First-principles data

Crystal	Space group	System	Functional	Remark	Result
tetragonal Ir1 Mo1	P4/mmm, tetragonal	-	r²SCAN	-	DOS within ~0.2 eV of EF 0.472 states/eV per atom; avg. Fermi velocity vF 7.738 10⁵ m/s
SrPtAgGa2	P4/nmm	(100) surface, 6.6 Å film	HSE06	doubtful: it includes the strain energy of another functional's geometry	surface formation energy 0.88 J m⁻²